Computed values

zincblende BeS
functional: GW (G0W0@PBE)
calculated E<sub>g</sub>: 4.37 eV
lab value: band gap 5.5 eV

Ge2Sb2Te5 (Cm), neutral Sb-on-Te antisite (site 2 of 5), 36-atom cell
functional: DFT (PBE)
remark: doubtful: the moment doesn't fit the electron count, so bands are partly filled on this k-mesh
net spin magnetic moment per cell: 0.762 μB
largest single-site spin moment (m<sub>max</sub>): 0.207 μB

Co<sub>4</sub>HfZrSi<sub>4</sub> (C2/m)
functional: DFT (PBE)
average volume per atom: 13.5 A^3/atom

VS<sub>2</sub> (P-3m1), S-site Sb (Sb<sub>S</sub>), x_Sb = 25%
functional: DFT-LDA
N(E) within ~0.4 eV of E<sub>F</sub>: 0.703 states/eV per atom
net spin magnetic moment per cell: 0.000 μB
largest single-site spin moment (m<sub>max</sub>): 0.000 μB
spin polarization near E<sub>F</sub>: 7.07 %

ZrMoN<sub>2</sub> (P3m1), Zr-site Pb (Pb<sub>Zr</sub>), 1-in-9 replacement
functional: DFT (PBEsol)
N(E) within ~0.4 eV of E<sub>F</sub>: 0.386 states/eV per atom

galena (PbS) (Fm-3m), (110) surface, 8.5 Å film
functional: DFT (PBE)
E<sub>vac</sub> − E<sub>VBM</sub>: 4.66 eV
lab value: PbS (Fm-3m): ionisation energy 5 eV (photoemission threshold)

GaAs(110) surface, 10.2 Å slab
functional: DFT-LDA
electron affinity: 4.40 eV
lab value: electron affinity 4.07 eV (single crystal, (110) face, photoelectric threshold minus gap)

L12 Fe<sub>3</sub>Pd(111) surface (Pm-3m), 8.6 Å slab
functional: r2SCAN meta-GGA
N(E) within ~0.2 eV of E<sub>F</sub>: 1.115 states/eV per atom
spin polarization near E<sub>F</sub>: -69.12 %
largest single-site spin moment (m<sub>max</sub>): 3.148 μB

FeB-type TiSi (Pnma), neutral C interstitial (C<sub>i</sub>), in the titanium-rich limit, using a cell of 32 atoms
functional: DFT (PBEsol)
remark: doubtful: it includes the strain energy of another functional's geometry
defect formation enthalpy ΔH<sub>f</sub>: 1.58 eV

PaIr<sub>3</sub> (P4/mmm), neutral Ir vacancy (V<sub>Ir</sub>) (site 1 of 2), (001)-oriented, in-plane biaxial strain of +2.4%, supercell size 32 atoms
functional: r2SCAN meta-GGA
N(E) within ~0.4 eV of E<sub>F</sub>: 0.567 states/eV per atom

MnP-type PdSi (Pnma), (001) surface, 6.2 Å film
functional: DFT (PBE)
work function: 4.53 eV

BiSbTe3 (R3m), sheet, 3 layers
functional: r²SCAN+rVV10
remark: doubtful
E<sub>vac</sub> − E<sub>VBM</sub>: 4.73 eV

MoSSe (P-6m2), neutral Se-on-S antisite (Se<sub>S</sub>), supercell size: 24 atoms, reference: pure elements
functional: vdW-DF2
remark: doubtful: it includes the strain energy of another functional's geometry
defect formation enthalpy ΔH<sub>f</sub>: 1.03 eV

delafossite CuInO2 (R-3m)
functional: PBE+D3(BJ)
calculated direct band gap: 0.782 eV

Bi<sub>3</sub>SbSe<sub>2</sub>Te<sub>4</sub> (Cm), 2D form, N = 2 layers
functional: PBE+D3(BJ)
calculated E<sub>g</sub>: 0.49 eV

orthorhombic GeS (Pnma), sheet, 3 layers
functional: DFT-LDA
remark: doubtful
electron band mass: 1.66 m₀

Ti4CN3 (C2/m), (010) surface, 4.5 Å film
functional: DFT-LDA
work function: 3.79 eV

Sc2AlN3 (Cmc21), Pb substituting for Al, 1 in 6
functional: DFT (PBE)
remark: doubtful: it includes the strain energy of another functional's geometry
substitutional energy: 6.04 eV

MgCuAl2 (Cmcm), (001) surface, 7.0 Å film
functional: r2SCAN meta-GGA
surface energy γ: 1.56 J/m²

Fe3Co2Pt (P4/mmm), (110) surface, 3.9 Å film
functional: DFT-LDA
work function: 4.83 eV

NbVC(010) surface (P2<sub>1</sub>/m), 6.0 Å slab
functional: optB88-vdW
N(E) within ~0.2 eV of E<sub>F</sub>: 0.977 states/eV per atom

ScGa<sub>2</sub>Al<sub>3</sub>N<sub>6</sub> (C2/m)
functional: r²SCAN+rVV10
calculated E<sub>g</sub>: 3.41 eV

NiZnGa2 (P-3m1), (10-10) surface, 16.7 Å film
functional: DFT (PBEsol)
work function: 4.23 eV

MgZnTe<sub>2</sub> (P3m1)
functional: DFT (PBEsol)
ΔE<sub>f</sub>: -0.59 eV atom⁻¹